DFT results

We ran r2SCAN meta-GGA on Ag2In [Cmcm] (+1.5% biaxial strain in the (001) plane) and found that its lattice parameter a is 9.145 Å, its b is 5.317 Å, its cell parameter along the c axis is 4.750 Å, its density is 9.505 g/cc, its average nearest-neighbor distance is 2.917 Å and its shortest In nearest-neighbour distance is 2.946 Å.
We ran r2SCAN meta-GGA on Sr3Al2As4 [C2/c] (at 1 GPa) and found that its lattice parameter a is 13.47 Å, its b is 10.42 Å, its cell parameter along the c axis is 6.793 Å, its density is 4.296 g/cc, its average nearest-neighbor distance is 2.665 Å and its shortest Sr nearest-neighbour distance is 3.054 Å. As measured, Sr3Al2As4 (monoclinic, C2/c) at ambient pressure has a density of 4.259 g/cm³ (200 K, from X-ray cell).
When NiAs-type NbS is calculated with DFT (PBEsol), the lattice parameter a is 3.254 Å, the cell parameter along the c axis is 6.599 Å, the density is 6.859 g/cc and the average nearest-neighbor distance is 2.500 Å. In experiments on it, a = 3.33, c = 6.39 Å (NiAs type).
We ran DFT (PBEsol) on BaAuAgGe2 [F222] and found that its lattice parameter a is 6.457 Å, its b is 6.460 Å, its cell parameter along the c axis is 10.59 Å, its density is 8.836 g/cc, its average nearest-neighbor distance is 2.787 Å and its average bond length from Ge to its 5 closest atoms is 2.641 Å.